Computed values

compound	space group	theory	result
Ba3Cu2O5	Immm	HSE06	Λ at κ_cum/κL = 0.5 (HSE06 phonon BTE, 300 K) 22.3 nm; proportion of heat-carrying phonon scattering due to 4-phonon interactions at room temperature (Peierls-Boltzmann equation, HSE06 hybrid functional) 5.1 %
double perovskite LiSm₂OsO₆	-	HSE06	Λ at κ_cum/κL = 0.5 (HSE06 phonon BTE, 300 K) 33.4 nm; proportion of heat-carrying phonon scattering due to 4-phonon interactions at room temperature (Peierls-Boltzmann equation, HSE06 hybrid functional) 8.6 %
Gd2ZnTiO6	P21/c	HSE06	Λ at κ_cum/κL = 0.5 (HSE06 phonon BTE, 300 K) 36.5 nm; proportion of heat-carrying phonon scattering due to 4-phonon interactions at room temperature (Peierls-Boltzmann equation, HSE06 hybrid functional) 8.7 %
FeCrTeO₆	P4₂nm	HSE06	Λ at κ_cum/κL = 0.5 (HSE06 phonon BTE, 300 K) 99.3 nm; proportion of heat-carrying phonon scattering due to 4-phonon interactions at room temperature (Peierls-Boltzmann equation, HSE06 hybrid functional) 2.6 %
Ca₃Sn₂N₂	I4/mmm	HSE06	Λ at κ_cum/κL = 0.5 (HSE06 phonon BTE, 300 K) 10.1 nm; proportion of heat-carrying phonon scattering due to 4-phonon interactions at room temperature (Peierls-Boltzmann equation, HSE06 hybrid functional) 17.4 %
Magnéli phase V₄O₇	-	HSE06	Λ at κ_cum/κL = 0.5 (HSE06 phonon BTE, 300 K) 56.4 nm; proportion of heat-carrying phonon scattering due to 4-phonon interactions at room temperature (Peierls-Boltzmann equation, HSE06 hybrid functional) 2.5 %; HSE06 isotope effect P = κ_pure/κ_nat − 1 on the lattice thermal conductivity at room temperature 0.04 %
melilite-type Y₂Be₂GeO₇	-	HSE06	Λ at κ_cum/κL = 0.5 (HSE06 phonon BTE, 300 K) 56.0 nm; isotropic average of κl at room temperature in the absence of isotopic disorder (HSE06 Boltzmann transport calculation) 4.71 W/m·K; proportion of heat-carrying phonon scattering due to 4-phonon interactions at room temperature (Peierls-Boltzmann equation, HSE06 hybrid functional) 6.5 %
Nb₃N₂	R-3c	HSE06	Λ at κ_cum/κL = 0.5 (HSE06 phonon BTE, 300 K) 114.9 nm; proportion of heat-carrying phonon scattering due to 4-phonon interactions at room temperature (Peierls-Boltzmann equation, HSE06 hybrid functional) 10.4 %; HSE06 isotope effect P = κ_pure/κ_nat − 1 on the lattice thermal conductivity at room temperature 0.1 %
La₄PtTe₃	Cmmm	HSE06	Λ at κ_cum/κL = 0.5 (HSE06 phonon BTE, 300 K) 13.8 nm; proportion of heat-carrying phonon scattering due to 4-phonon interactions at room temperature (Peierls-Boltzmann equation, HSE06 hybrid functional) 16.2 %; HSE06 isotope effect P = κ_pure/κ_nat − 1 on the lattice thermal conductivity at room temperature 1.3 %
Zr₃Al₃N	Fd-3m	HSE06	Λ at κ_cum/κL = 0.5 (HSE06 phonon BTE, 300 K) 68.2 nm; proportion of heat-carrying phonon scattering due to 4-phonon interactions at room temperature (Peierls-Boltzmann equation, HSE06 hybrid functional) 3.6 %
In₂GeTe	I-42d	HSE06	Λ at κ_cum/κL = 0.5 (HSE06 phonon BTE, 300 K) 96.7 nm; proportion of heat-carrying phonon scattering due to 4-phonon interactions at room temperature (Peierls-Boltzmann equation, HSE06 hybrid functional) 19.0 %
TlSc₄N₃	P6₃/mmc	HSE06	Λ at κ_cum/κL = 0.5 (HSE06 phonon BTE, 300 K) 40.8 nm; proportion of heat-carrying phonon scattering due to 4-phonon interactions at room temperature (Peierls-Boltzmann equation, HSE06 hybrid functional) 5.0 %